Relaxed structures from a DFT study of these cases:
- a layer of atomic N on the Si-terminated NbSi2(10-12) surface; 9.8 N atoms/nm²
- subsurface interstitial N under the Si-terminated NbSi2(10-12) surface
- inward diffusion of N at the Si-terminated NbSi2(10-12) surface
- outward diffusion of N at the Si-terminated NbSi2(10-12) surface
- the transition state for diffusion of N into the Si-terminated NbSi2(10-12) surface

They can include metastable forms, forms that only their symmetry keeps from distorting, and reference structures, such as a clean host or a free molecule. Many lattices were held, and may come from another functional. Learned potentials proposed many of the starting structures, and made any amorphous part.

A slab (10 N, 24 Nb and 52 Si atoms), relaxed in rev-vdW-DF2 with the first 24 atoms held:
86
Lattice="9.6135 0 0 0 10.6258 0 0 0 23.9" pbc="T T F"
Si 1.15 6.619 5.537
Si 5.957 6.619 5.537
Si 3.553 10.208 5.5
Si 8.36 10.208 5.5
Si 2.403 2.51 5.987
Si 7.21 2.51 5.987
Si 3.657 5.579 6.362
Si 8.464 5.579 6.362
Nb 1.202 9.098 6.381
Nb 6.008 9.098 6.381
Nb 0 1.47 6.812
Nb 4.807 1.47 6.812
Nb 1.202 4.468 7.243
Nb 6.008 4.468 7.243
Si 3.657 7.987 7.262
Si 8.464 7.987 7.262
Si 2.403 0.43 7.637
Si 7.21 0.43 7.637
Si 3.553 3.358 8.124
Si 8.36 3.358 8.124
Si 1.15 6.947 8.087
Si 5.957 6.947 8.087
Si 0 9.874 8.573
Si 4.807 9.874 8.573
Si 1.26 2.301 8.933
Si 6.07 2.296 8.894
Nb 3.578 5.837 8.976
Nb 8.398 5.842 8.982
Nb 2.39 8.826 9.422
Nb 7.199 8.815 9.422
Nb 3.617 1.198 9.836
Nb 8.421 1.198 9.837
Si 1.232 4.73 9.838
Si 6.053 4.704 9.815
Si 0.007 7.799 10.237
Si 4.79 7.801 10.217
Si 1.141 0.089 10.741
Si 5.945 0.067 10.736
Si 3.531 3.695 10.657
Si 8.371 3.699 10.653
Si 7.181 6.623 11.145
Si 2.373 6.633 11.171
Nb 1.197 2.597 11.545
Nb 6.032 2.554 11.461
Si 3.633 9.676 11.586
Si 8.457 9.659 11.567
Nb 4.78 5.584 11.964
Nb 9.607 5.584 12.036
Si 8.452 1.432 12.412
Si 3.641 1.469 12.41
Nb 5.998 8.561 12.424
Nb 1.176 8.581 12.454
Si 7.173 4.496 12.757
Si 2.401 4.591 12.826
Si 5.902 0.421 13.331
Si 1.133 0.48 13.318
Si 3.509 7.5 13.317
Si 8.32 7.474 13.293
Si 4.813 3.394 13.497
Si 9.473 3.423 13.668
Si 5.994 6.466 14.067
Nb 8.37 9.964 14.181
Si 1.157 6.361 14.294
Nb 3.508 10.061 14.253
Nb 7.231 2.199 14.648
Nb 2.597 2.394 14.697
Nb 3.621 5.346 15.005
Si 5.736 8.896 15.033
Si 0.887 8.682 15.118
Nb 8.123 5.257 15.17
Si 0.234 1.77 15.455
N 8.436 0.883 15.639
N 3.753 1.013 15.553
N 5.893 5.62 15.649
Si 5.623 3.913 15.743
N 1.744 5.55 15.795
Si 8.373 7.813 15.824
N 7.174 9.032 15.929
N 2.373 9.069 15.886
Si 3.659 7.918 15.952
N 3.874 3.613 16.234
N 6.153 2.429 16.442
N 1.235 2.691 16.499
Si 0.788 4.323 16.487
Si 4.473 2.003 16.791
N 8.851 4.82 16.858

A slab (10 N, 24 Nb and 52 Si atoms), relaxed in rev-vdW-DF2 with the first 24 atoms held:
86
Lattice="9.6135 0 0 0 10.6258 0 0 0 23.9" pbc="T T F"
Si 1.15 6.619 5.537
Si 5.957 6.619 5.537
Si 3.553 10.208 5.5
Si 8.36 10.208 5.5
Si 2.403 2.51 5.987
Si 7.21 2.51 5.987
Si 3.657 5.579 6.362
Si 8.464 5.579 6.362
Nb 1.202 9.098 6.381
Nb 6.008 9.098 6.381
Nb 0 1.47 6.812
Nb 4.807 1.47 6.812
Nb 1.202 4.468 7.243
Nb 6.008 4.468 7.243
Si 3.657 7.987 7.262
Si 8.464 7.987 7.262
Si 2.403 0.43 7.637
Si 7.21 0.43 7.637
Si 3.553 3.358 8.124
Si 8.36 3.358 8.124
Si 1.15 6.947 8.087
Si 5.957 6.947 8.087
Si 0 9.874 8.573
Si 4.807 9.874 8.573
Si 1.276 2.309 8.895
Si 6.073 2.319 8.917
Nb 3.588 5.845 8.99
Nb 8.391 5.843 8.994
Nb 2.389 8.823 9.424
Nb 7.203 8.81 9.423
Nb 3.62 1.206 9.83
Nb 8.421 1.197 9.82
Si 1.249 4.749 9.828
Si 6.033 4.736 9.842
Si 0.001 7.81 10.243
Si 4.801 7.789 10.241
Si 5.98 0.083 10.639
Si 1.158 0.088 10.701
Si 3.57 3.717 10.671
Si 8.363 3.703 10.666
Si 7.195 6.626 11.189
Si 2.402 6.653 11.208
Nb 1.214 2.585 11.466
Nb 6.034 2.556 11.539
Si 3.637 9.644 11.545
Si 8.427 9.678 11.594
Nb 0 5.628 11.985
Nb 4.804 5.615 12.068
Si 3.635 1.484 12.397
Si 8.498 1.488 12.387
Nb 5.969 8.548 12.453
Nb 1.205 8.585 12.459
Si 2.389 4.57 12.768
Si 7.209 4.554 12.788
Si 5.827 0.387 13.106
Si 1.148 0.469 13.191
Si 8.365 7.484 13.27
Si 0.042 3.442 13.537
Si 4.791 3.431 13.601
Si 3.525 7.47 13.571
Nb 3.525 10.009 14.116
Nb 8.331 10.005 14.339
Si 5.998 6.33 14.402
Si 1.172 6.413 14.374
Nb 2.472 2.366 14.534
Nb 7.444 2.334 14.624
N 6.547 0.503 14.78
Nb 8.297 5.047 15.007
Nb 3.54 5.146 15.069
Si 6.162 8.645 15.107
N 3.612 1.081 15.459
Si 0.167 1.501 15.45
Si 1.413 9.323 15.482
N 0.711 7.73 15.575
Si 5.753 3.736 15.818
Si 0.716 4.02 15.882
Si 5.213 0.753 15.966
N 5.557 5.452 15.967
Si 8.661 7.353 16.004
N 7.655 8.754 15.969
N 4.893 9.525 15.973
N 0.223 10.468 15.965
N 2.394 3.935 16.135
Si 3.593 8.274 16.244
N 8.927 2.919 16.262
N 5.918 2.229 16.553

A slab (10 N, 24 Nb and 52 Si atoms), relaxed in rev-vdW-DF2 with the first 24 atoms held:
86
Lattice="9.6135 0 0 0 10.6258 0 0 0 23.9" pbc="T T F"
Si 1.15 6.619 5.537
Si 5.957 6.619 5.537
Si 3.553 10.208 5.5
Si 8.36 10.208 5.5
Si 2.403 2.51 5.987
Si 7.21 2.51 5.987
Si 3.657 5.579 6.362
Si 8.464 5.579 6.362
Nb 1.202 9.098 6.381
Nb 6.008 9.098 6.381
Nb 0 1.47 6.812
Nb 4.807 1.47 6.812
Nb 1.202 4.468 7.243
Nb 6.008 4.468 7.243
Si 3.657 7.987 7.262
Si 8.464 7.987 7.262
Si 2.403 0.43 7.637
Si 7.21 0.43 7.637
Si 3.553 3.358 8.124
Si 8.36 3.358 8.124
Si 1.15 6.947 8.087
Si 5.957 6.947 8.087
Si 0 9.874 8.573
Si 4.807 9.874 8.573
Si 1.263 2.304 8.921
Si 6.069 2.303 8.91
Nb 3.586 5.835 8.984
Nb 8.395 5.836 8.984
Nb 2.39 8.823 9.416
Nb 7.201 8.821 9.414
Nb 3.613 1.2 9.831
Nb 8.422 1.198 9.832
Si 1.236 4.72 9.837
Si 6.044 4.717 9.826
Si 0.003 7.799 10.234
Si 4.798 7.8 10.22
Si 1.146 0.085 10.735
Si 5.949 0.074 10.716
Si 3.546 3.695 10.66
Si 8.35 3.696 10.656
Si 2.373 6.627 11.159
Si 7.187 6.633 11.154
Nb 1.206 2.579 11.529
Nb 6.003 2.56 11.507
Si 3.642 9.67 11.561
Si 8.455 9.662 11.564
Nb 4.795 5.594 11.981
Nb 9.595 5.582 12.028
Si 3.643 1.462 12.4
Si 8.462 1.452 12.393
Nb 6.001 8.588 12.416
Nb 1.195 8.57 12.459
Si 2.407 4.54 12.82
Si 7.172 4.52 12.768
Si 1.104 0.439 13.337
Si 5.908 0.427 13.327
Si 3.516 7.484 13.303
Si 8.319 7.473 13.315
Si 4.733 3.36 13.609
Si 9.483 3.416 13.599
Si 1.253 6.388 14.158
Si 5.974 6.417 14.172
Nb 3.542 9.994 14.173
Nb 8.332 10 14.192
Nb 7.216 2.289 14.538
Nb 2.441 2.272 14.62
Nb 3.651 5.304 15.11
Nb 8.192 5.265 15.148
Si 5.758 8.743 15.066
Si 0.927 8.78 15.09
Si 5.026 1.651 15.534
Si 0.155 1.89 15.523
N 8.347 1.003 15.623
N 6.162 5.319 15.646
N 3.495 0.962 15.661
N 1.648 5.634 15.704
Si 8.447 7.862 15.85
Si 3.662 7.877 15.87
N 2.401 9.037 15.915
N 7.213 9.065 15.917
N 1.254 2.795 16.473
N 6.05 2.555 16.561
Si 0.837 4.429 16.576
Si 5.457 4.125 16.662
N 3.839 4.522 16.891
N 8.847 4.817 16.876

A slab (10 N, 24 Nb and 52 Si atoms), relaxed in rev-vdW-DF2 with the first 24 atoms held:
86
Lattice="9.6135 0 0 0 10.6258 0 0 0 23.9" pbc="T T F"
Si 1.15 6.619 5.537
Si 5.957 6.619 5.537
Si 3.553 10.208 5.5
Si 8.36 10.208 5.5
Si 2.403 2.51 5.987
Si 7.21 2.51 5.987
Si 3.657 5.579 6.362
Si 8.464 5.579 6.362
Nb 1.202 9.098 6.381
Nb 6.008 9.098 6.381
Nb 0 1.47 6.812
Nb 4.807 1.47 6.812
Nb 1.202 4.468 7.243
Nb 6.008 4.468 7.243
Si 3.657 7.987 7.262
Si 8.464 7.987 7.262
Si 2.403 0.43 7.637
Si 7.21 0.43 7.637
Si 3.553 3.358 8.124
Si 8.36 3.358 8.124
Si 1.15 6.947 8.087
Si 5.957 6.947 8.087
Si 0 9.874 8.573
Si 4.807 9.874 8.573
Si 1.257 2.304 8.929
Si 6.065 2.308 8.924
Nb 3.595 5.835 8.979
Nb 8.407 5.833 8.982
Nb 2.388 8.83 9.412
Nb 7.197 8.824 9.423
Nb 3.614 1.201 9.826
Nb 8.408 1.196 9.846
Si 1.249 4.72 9.82
Si 6.057 4.727 9.826
Si 0.001 7.8 10.24
Si 4.804 7.798 10.218
Si 1.138 0.095 10.714
Si 5.955 0.088 10.729
Si 3.55 3.69 10.652
Si 8.352 3.676 10.653
Si 2.396 6.646 11.148
Si 7.231 6.626 11.175
Nb 1.182 2.589 11.549
Si 3.648 9.668 11.543
Nb 5.984 2.582 11.553
Si 8.447 9.666 11.58
Nb 0.005 5.549 11.974
Nb 4.807 5.602 11.961
Si 3.597 1.484 12.401
Si 8.393 1.482 12.443
Nb 1.195 8.562 12.424
Nb 6.021 8.55 12.441
Si 2.424 4.575 12.745
Si 7.226 4.559 12.743
Si 1.066 0.414 13.29
Si 5.873 0.409 13.307
Si 8.51 7.414 13.418
Si 3.578 7.5 13.365
Si 4.728 3.424 13.626
Si 9.561 3.337 13.672
Si 1.363 6.455 14.022
Nb 3.475 10.06 14.118
Si 6.007 6.33 14.168
Nb 8.365 10.009 14.204
Nb 7.133 2.344 14.697
Nb 2.425 2.435 14.695
Si 6.111 8.648 14.98
Nb 3.544 5.251 15.078
Nb 8.426 5.102 15.169
N 3.538 1.094 15.527
N 8.35 1.088 15.493
N 2.285 9.287 15.705
Si 5.126 0.621 15.95
Si 0.399 1.007 15.893
N 2.471 3.929 15.899
N 6.864 3.909 15.906
Si 0.633 9.244 15.865
N 4.811 9.35 15.915
Si 3.482 8.158 16.014
N 7.491 8.844 15.953
Si 8.297 7.376 16.241
Si 6.065 5.32 16.525
Si 1.278 6.479 16.458
N 0.13 5.212 16.554
N 2.974 6.716 16.768
N 0.246 7.87 16.862

A slab (10 N, 24 Nb and 52 Si atoms), relaxed in rev-vdW-DF2 with the first 24 atoms held:
86
Lattice="9.6135 0 0 0 10.6258 0 0 0 23.9" pbc="T T F"
Si 1.15 6.619 5.537
Si 5.957 6.619 5.537
Si 3.553 10.208 5.5
Si 8.36 10.208 5.5
Si 2.403 2.51 5.987
Si 7.21 2.51 5.987
Si 3.657 5.579 6.362
Si 8.464 5.579 6.362
Nb 1.202 9.098 6.381
Nb 6.008 9.098 6.381
Nb 0 1.47 6.812
Nb 4.807 1.47 6.812
Nb 1.202 4.468 7.243
Nb 6.008 4.468 7.243
Si 3.657 7.987 7.262
Si 8.464 7.987 7.262
Si 2.403 0.43 7.637
Si 7.21 0.43 7.637
Si 3.553 3.358 8.124
Si 8.36 3.358 8.124
Si 1.15 6.947 8.087
Si 5.957 6.947 8.087
Si 0 9.874 8.573
Si 4.807 9.874 8.573
Si 1.26 2.302 8.91
Si 6.065 2.306 8.922
Nb 3.591 5.837 8.994
Nb 8.396 5.842 8.982
Nb 2.397 8.817 9.42
Nb 7.198 8.825 9.415
Nb 3.602 1.196 9.844
Nb 8.424 1.196 9.815
Si 1.241 4.712 9.822
Si 6.045 4.738 9.834
Si -0.001 7.805 10.233
Si 4.818 7.802 10.229
Si 8.346 3.695 10.643
Si 1.147 0.063 10.722
Si 5.956 0.098 10.729
Si 3.544 3.696 10.671
Si 2.385 6.629 11.163
Si 7.214 6.653 11.178
Nb 1.204 2.55 11.523
Nb 5.99 2.599 11.514
Si 3.647 9.651 11.575
Si 8.44 9.672 11.562
Nb 0 5.609 11.953
Nb 4.816 5.567 12.056
Si 3.626 1.431 12.406
Si 8.454 1.468 12.371
Nb 1.189 8.56 12.485
Nb 6.004 8.577 12.452
Si 2.331 4.519 12.78
Si 7.244 4.551 12.769
Si 1.055 0.418 13.318
Si 5.919 0.459 13.272
Si 3.543 7.446 13.285
Si 8.384 7.465 13.358
Si 4.627 3.413 13.64
Si 9.553 3.436 13.569
Si 6.17 6.443 14.19
Nb 3.581 9.951 14.215
Nb 8.298 10.051 14.152
Si 1.135 6.431 14.281
Nb 7.219 2.37 14.493
Nb 2.405 2.185 14.589
Si 1.278 8.787 15.126
Si 5.747 8.807 15.071
Nb 3.327 5.133 15.196
Nb 8.543 5.224 15.151
N 8.292 1.185 15.484
N 3.701 0.959 15.587
Si 5.041 1.97 15.567
N 6.645 5.735 15.749
Si 0.313 0.906 15.806
Si 3.845 7.676 15.783
N 7.15 9.304 15.86
N 0.12 9.771 15.989
N 2.691 8.886 16.054
Si 1.205 3.886 16.271
N 1.218 2.178 16.465
N 6.121 2.918 16.513
Si 5.669 4.535 16.471
N 9.443 4.762 16.713
Si 8.427 8.697 16.822
N 4.135 5.036 16.907

A slab (10 N, 24 Nb and 52 Si atoms), relaxed in rev-vdW-DF2 with the first 24 atoms held:
86
Lattice="9.6135 0 0 0 10.6258 0 0 0 23.9" pbc="T T F"
Si 1.15 6.619 5.537
Si 5.957 6.619 5.537
Si 3.553 10.208 5.5
Si 8.36 10.208 5.5
Si 2.403 2.51 5.987
Si 7.21 2.51 5.987
Si 3.657 5.579 6.362
Si 8.464 5.579 6.362
Nb 1.202 9.098 6.381
Nb 6.008 9.098 6.381
Nb 0 1.47 6.812
Nb 4.807 1.47 6.812
Nb 1.202 4.468 7.243
Nb 6.008 4.468 7.243
Si 3.657 7.987 7.262
Si 8.464 7.987 7.262
Si 2.403 0.43 7.637
Si 7.21 0.43 7.637
Si 3.553 3.358 8.124
Si 8.36 3.358 8.124
Si 1.15 6.947 8.087
Si 5.957 6.947 8.087
Si 0 9.874 8.573
Si 4.807 9.874 8.573
Si 1.265 2.304 8.907
Si 6.065 2.304 8.925
Nb 3.586 5.837 8.985
Nb 8.394 5.836 8.98
Nb 2.389 8.819 9.418
Nb 7.202 8.822 9.414
Nb 3.615 1.2 9.823
Nb 8.417 1.2 9.84
Si 1.236 4.719 9.83
Si 6.051 4.72 9.827
Si 4.808 7.793 10.218
Si 9.61 7.801 10.228
Si 1.141 0.083 10.724
Si 5.946 0.082 10.716
Si 3.551 3.694 10.661
Si 8.354 3.7 10.678
Si 2.38 6.619 11.169
Si 7.199 6.618 11.167
Nb 1.21 2.576 11.492
Nb 6.003 2.572 11.539
Si 3.656 9.669 11.545
Si 8.449 9.684 11.579
Nb 4.817 5.593 11.98
Nb 9.612 5.584 12.034
Si 3.623 1.445 12.386
Si 8.412 1.502 12.422
Nb 1.203 8.579 12.425
Nb 6.006 8.588 12.404
Si 2.392 4.56 12.801
Si 7.191 4.562 12.824
Si 1.08 0.429 13.251
Si 3.564 7.482 13.293
Si 8.379 7.514 13.284
Si 5.905 0.421 13.356
Si 0.02 3.379 13.605
Si 4.657 3.356 13.601
Si 6.085 6.375 14.207
Nb 3.509 9.968 14.165
Nb 8.338 10.048 14.247
Si 1.214 6.337 14.272
Nb 2.363 2.226 14.549
Nb 7.236 2.366 14.721
Nb 3.664 5.349 14.948
Si 5.762 8.734 15.037
Nb 8.322 5.227 15.051
Si 0.926 8.686 15.102
N 8.684 1.096 15.447
Si 4.88 1.492 15.393
N 3.328 0.887 15.655
N 6.077 5.337 15.721
N 1.506 5.544 15.829
Si 3.682 7.84 15.897
Si 8.391 7.805 15.865
N 2.411 8.982 15.895
N 7.219 9.096 15.889
Si 9.562 2.487 15.969
N 8.285 3.596 16.202
N 5.838 2.418 16.467
Si 5.358 4.031 16.562
N 1.453 2.669 16.71
Si 2.128 4.188 16.654
N 3.771 4.477 16.95

A slab (10 N, 24 Nb and 52 Si atoms), relaxed in rev-vdW-DF2 with the first 24 atoms held:
86
Lattice="9.6135 0 0 0 10.6258 0 0 0 23.9" pbc="T T F"
Si 1.15 6.619 5.537
Si 5.957 6.619 5.537
Si 3.553 10.208 5.5
Si 8.36 10.208 5.5
Si 2.403 2.51 5.987
Si 7.21 2.51 5.987
Si 3.657 5.579 6.362
Si 8.464 5.579 6.362
Nb 1.202 9.098 6.381
Nb 6.008 9.098 6.381
Nb 0 1.47 6.812
Nb 4.807 1.47 6.812
Nb 1.202 4.468 7.243
Nb 6.008 4.468 7.243
Si 3.657 7.987 7.262
Si 8.464 7.987 7.262
Si 2.403 0.43 7.637
Si 7.21 0.43 7.637
Si 3.553 3.358 8.124
Si 8.36 3.358 8.124
Si 1.15 6.947 8.087
Si 5.957 6.947 8.087
Si 0 9.874 8.573
Si 4.807 9.874 8.573
Si 1.26 2.304 8.918
Si 6.064 2.305 8.931
Nb 3.593 5.836 8.983
Nb 8.395 5.832 8.982
Nb 2.398 8.821 9.416
Nb 7.196 8.822 9.415
Nb 3.608 1.203 9.842
Nb 8.42 1.197 9.826
Si 1.239 4.706 9.817
Si 6.044 4.727 9.838
Si 4.814 7.801 10.23
Si 9.608 7.792 10.215
Si 1.143 0.075 10.717
Si 5.952 0.091 10.723
Si 3.55 3.698 10.667
Si 8.338 3.688 10.657
Si 2.383 6.615 11.152
Si 7.203 6.632 11.17
Nb 1.194 2.563 11.528
Nb 5.985 2.58 11.544
Si 8.458 9.661 11.54
Si 3.648 9.671 11.568
Nb 4.816 5.585 12.028
Nb 9.61 5.575 11.964
Si 8.446 1.448 12.392
Si 3.602 1.483 12.424
Nb 1.2 8.559 12.415
Nb 5.996 8.57 12.456
Si 2.387 4.559 12.738
Si 7.232 4.533 12.831
Si 1.05 0.397 13.349
Si 5.945 0.441 13.27
Si 3.567 7.49 13.279
Si 8.376 7.458 13.312
Si 9.517 3.369 13.592
Si 4.678 3.453 13.66
Nb 8.31 9.942 14.116
Si 1.166 6.426 14.213
Si 6.136 6.444 14.16
Nb 3.573 10.078 14.192
Nb 7.241 2.247 14.597
Nb 2.34 2.338 14.656
Si 1.52 8.704 15.002
Si 5.664 8.775 15.109
Nb 3.424 5.218 15.185
Nb 8.588 5.266 15.207
N 3.65 0.947 15.588
N 8.166 0.934 15.61
Si 4.987 1.981 15.553
N 6.656 5.759 15.701
Si 3.607 7.806 15.753
Si 0.158 0.527 15.906
N 2.079 3.95 15.865
N 7.139 9.069 15.88
N 0.179 9.383 15.948
Si 8.487 8.046 16.144
N 6.07 2.918 16.506
Si 5.713 4.574 16.484
N 1.097 1.703 16.611
Si 0.691 3.333 16.592
N 9 4.324 16.813
N 4.254 5.229 16.916

A slab (10 N, 24 Nb and 52 Si atoms), relaxed in rev-vdW-DF2 with the first 24 atoms held:
86
Lattice="9.6135 0 0 0 10.6258 0 0 0 23.9" pbc="T T F"
Si 1.15 6.619 5.537
Si 5.957 6.619 5.537
Si 3.553 10.208 5.5
Si 8.36 10.208 5.5
Si 2.403 2.51 5.987
Si 7.21 2.51 5.987
Si 3.657 5.579 6.362
Si 8.464 5.579 6.362
Nb 1.202 9.098 6.381
Nb 6.008 9.098 6.381
Nb 0 1.47 6.812
Nb 4.807 1.47 6.812
Nb 1.202 4.468 7.243
Nb 6.008 4.468 7.243
Si 3.657 7.987 7.262
Si 8.464 7.987 7.262
Si 2.403 0.43 7.637
Si 7.21 0.43 7.637
Si 3.553 3.358 8.124
Si 8.36 3.358 8.124
Si 1.15 6.947 8.087
Si 5.957 6.947 8.087
Si 0 9.874 8.573
Si 4.807 9.874 8.573
Si 1.261 2.302 8.907
Si 6.065 2.309 8.924
Nb 3.593 5.84 8.994
Nb 8.392 5.84 8.978
Nb 2.402 8.818 9.422
Nb 7.195 8.826 9.422
Nb 3.613 1.191 9.841
Nb 8.42 1.198 9.82
Si 1.243 4.714 9.812
Si 6.044 4.733 9.838
Si 9.608 7.806 10.212
Si 4.824 7.801 10.261
Si 8.346 3.69 10.634
Si 1.154 0.071 10.713
Si 5.956 0.086 10.733
Si 3.544 3.7 10.666
Si 2.386 6.63 11.169
Si 7.203 6.66 11.175
Nb 1.206 2.562 11.506
Nb 5.998 2.58 11.528
Si 3.627 9.661 11.593
Si 8.445 9.673 11.561
Nb 9.606 5.594 11.927
Nb 4.815 5.583 12.046
Si 3.64 1.449 12.395
Si 8.467 1.477 12.389
Nb 1.154 8.56 12.437
Nb 5.997 8.579 12.565
Si 2.342 4.522 12.785
Si 7.248 4.524 12.774
Si 1.093 0.435 13.278
Si 5.989 0.477 13.272
Si 3.556 7.464 13.31
Si 8.397 7.45 13.335
Si 4.623 3.439 13.619
Si 9.588 3.412 13.579
Si 6.206 6.41 14.142
Si 1.099 6.394 14.231
Nb 8.384 10.037 14.163
Nb 3.601 10.035 14.279
Nb 2.404 2.237 14.498
Nb 7.254 2.349 14.577
Si 1.364 8.763 15.001
Nb 8.553 5.21 15.142
Nb 3.348 5.19 15.197
Si 5.926 8.764 15.212
N 8.379 1.166 15.517
N 3.74 0.928 15.58
Si 4.976 2.075 15.561
N 6.677 5.827 15.749
Si 0.425 0.931 15.794
Si 3.3 7.743 15.807
N 7.38 9.211 15.908
N 0.35 9.792 16.004
N 4.515 8.886 16.123
Si 1.272 3.895 16.283
N 1.326 2.19 16.481
N 6.123 3.003 16.467
Si 5.683 4.633 16.465
N 9.467 4.731 16.689
N 4.162 5.147 16.913
Si 8.673 8.705 16.897

A slab (10 N, 24 Nb and 52 Si atoms), relaxed in rev-vdW-DF2 with the first 24 atoms held:
86
Lattice="9.6135 0 0 0 10.6258 0 0 0 23.9" pbc="T T F"
Si 1.15 6.619 5.537
Si 5.957 6.619 5.537
Si 3.553 10.208 5.5
Si 8.36 10.208 5.5
Si 2.403 2.51 5.987
Si 7.21 2.51 5.987
Si 3.657 5.579 6.362
Si 8.464 5.579 6.362
Nb 1.202 9.098 6.381
Nb 6.008 9.098 6.381
Nb 0 1.47 6.812
Nb 4.807 1.47 6.812
Nb 1.202 4.468 7.243
Nb 6.008 4.468 7.243
Si 3.657 7.987 7.262
Si 8.464 7.987 7.262
Si 2.403 0.43 7.637
Si 7.21 0.43 7.637
Si 3.553 3.358 8.124
Si 8.36 3.358 8.124
Si 1.15 6.947 8.087
Si 5.957 6.947 8.087
Si 0 9.874 8.573
Si 4.807 9.874 8.573
Si 1.256 2.305 8.915
Si 6.063 2.31 8.919
Nb 3.588 5.837 8.98
Nb 8.394 5.84 8.991
Nb 2.401 8.819 9.422
Nb 7.204 8.819 9.413
Nb 3.611 1.2 9.816
Nb 8.414 1.196 9.832
Si 1.234 4.724 9.824
Si 6.048 4.728 9.838
Si 0.004 7.795 10.233
Si 4.821 7.806 10.237
Si 1.142 0.077 10.706
Si 5.95 0.09 10.707
Si 3.539 3.699 10.661
Si 8.34 3.693 10.674
Si 2.412 6.616 11.177
Si 7.205 6.621 11.195
Nb 1.163 2.549 11.53
Nb 6.003 2.584 11.525
Si 8.471 9.671 11.539
Si 3.654 9.67 11.577
Nb 9.607 5.584 11.993
Nb 4.821 5.56 12.057
Si 3.576 1.46 12.359
Si 8.424 1.49 12.444
Nb 1.225 8.558 12.429
Nb 6.031 8.579 12.466
Si 2.33 4.491 12.751
Si 7.255 4.545 12.85
Si 6.006 0.469 13.23
Si 1.028 0.382 13.301
Si 3.614 7.547 13.309
Si 8.453 7.5 13.289
Si 4.693 3.354 13.566
Si 9.539 3.358 13.713
Nb 8.313 9.954 14.119
Si 1.293 6.417 14.176
Nb 3.66 10.185 14.199
Si 5.956 6.479 14.281
Nb 2.323 2.246 14.456
Nb 7.161 2.353 14.713
Nb 3.513 5.23 14.897
Si 1.754 8.615 15.157
Si 5.708 8.8 15.16
N 3.938 1.109 15.447
Nb 8.82 5.314 15.351
N 8.187 1.013 15.595
N 6.88 5.929 15.729
Si 0.212 0.577 15.818
Si 4.458 2.665 15.945
N 7.224 9.072 15.89
N 0.282 9.416 15.905
Si 3.93 7.505 16.025
Si 8.608 8.069 16.026
N 2.964 3.585 16.191
N 1.245 1.676 16.509
Si 1.277 3.359 16.532
N 5.903 3.36 16.549
Si 5.673 5.065 16.552
N 0.087 4.506 16.808
N 4.26 5.983 16.884

A slab (10 N, 24 Nb and 52 Si atoms), relaxed in rev-vdW-DF2 with the first 24 atoms held:
86
Lattice="9.6135 0 0 0 10.6258 0 0 0 23.9" pbc="T T F"
Si 1.15 6.619 5.537
Si 5.957 6.619 5.537
Si 3.553 10.208 5.5
Si 8.36 10.208 5.5
Si 2.403 2.51 5.987
Si 7.21 2.51 5.987
Si 3.657 5.579 6.362
Si 8.464 5.579 6.362
Nb 1.202 9.098 6.381
Nb 6.008 9.098 6.381
Nb 0 1.47 6.812
Nb 4.807 1.47 6.812
Nb 1.202 4.468 7.243
Nb 6.008 4.468 7.243
Si 3.657 7.987 7.262
Si 8.464 7.987 7.262
Si 2.403 0.43 7.637
Si 7.21 0.43 7.637
Si 3.553 3.358 8.124
Si 8.36 3.358 8.124
Si 1.15 6.947 8.087
Si 5.957 6.947 8.087
Si 0 9.874 8.573
Si 4.807 9.874 8.573
Si 1.269 2.3 8.91
Si 6.066 2.301 8.938
Nb 3.596 5.834 8.982
Nb 8.396 5.83 8.99
Nb 2.398 8.825 9.417
Nb 7.195 8.821 9.42
Nb 3.613 1.205 9.846
Nb 8.419 1.196 9.83
Si 1.24 4.71 9.807
Si 6.046 4.726 9.842
Si 4.806 7.808 10.232
Si 9.605 7.796 10.217
Si 1.137 0.083 10.704
Si 5.945 0.092 10.733
Si 3.559 3.69 10.662
Si 8.346 3.673 10.651
Si 2.378 6.633 11.136
Si 7.199 6.646 11.183
Nb 1.18 2.564 11.502
Si 8.451 9.667 11.534
Nb 5.982 2.589 11.565
Si 3.652 9.679 11.564
Nb 9.597 5.572 11.932
Nb 4.814 5.581 12.029
Si 3.601 1.477 12.432
Si 8.398 1.459 12.42
Nb 1.204 8.594 12.411
Nb 5.985 8.57 12.47
Si 2.359 4.565 12.696
Si 7.268 4.554 12.781
Si 1.046 0.424 13.328
Si 5.957 0.46 13.313
Si 3.537 7.469 13.297
Si 8.366 7.476 13.373
Si 9.56 3.329 13.599
Si 4.647 3.441 13.647
Si 1.112 6.49 14.09
Nb 8.289 9.979 14.097
Si 6.083 6.448 14.151
Nb 3.568 10.031 14.167
Nb 2.357 2.335 14.641
Nb 7.36 2.454 14.855
Nb 3.257 5.212 15.009
Si 1.535 8.655 15.029
Si 5.644 8.786 15.121
N 8.301 0.982 15.546
Si 5.028 1.822 15.499
N 3.614 0.914 15.586
Nb 8.482 5.656 15.556
N 6.482 5.686 15.693
Si 0.317 0.568 15.789
Si 3.63 7.7 15.81
N 2.001 4.106 15.936
N 7.071 9.216 15.946
N 0.22 9.441 15.969
N 8.595 3.795 16.222
Si 0.562 3.233 16.258
Si 5.35 4.534 16.299
Si 8.471 8.388 16.306
N 5.893 2.924 16.509
N 1.182 1.712 16.642
N 8.819 6.892 16.932
